At the DFT (PBEsol) level, HfO<sub>2</sub>, tetragonal, S.G. P42/nmc, cation sites 3.12% Sr and 6.25% Ta (unstressed, disorder represented by a single Hf<sub>29</sub>Ta<sub>2</sub>SrO<sub>64</sub> quasirandom cell) (remark: not checked against measurements; the tetragonal cell is distorted, and is tetragonal only on average) shows a mean high-frequency relative permittivity of 5.22.